First-principles data

Compound & Space group & Functional & Calculated band gap E$_g$ [eV] \\
\hline
HgAl$_2$SiAs$_4$ & I-4, No. 82 & G0W0 with spin-orbit coupling & 1.53 \\
RbAlGeO$_4$ & P31c, No. 159 & HSE & 5.69 \\
SiI2 & P63/m & DD-r2SCANH with spin-orbit coupling & 2.95 \\
Li$_2$BaS$_2$ & I4/mmm, No. 139 & HSE & 2.95 \\
Mg$_4$Ge$_2$Te$_3$ & P6$_3$/mmc, No. 194 & r2SCAN+rVV10 & 0.00 \\
Ca3CdO4 & Pm-3m & G0W0 with spin-orbit coupling & 3.00 \\
TiVO$_4$ & P4$_2$/m, No. 84 & HSE & 1.75 \\
NaV8S10 & Pmm2 & HSE & 1.06 \\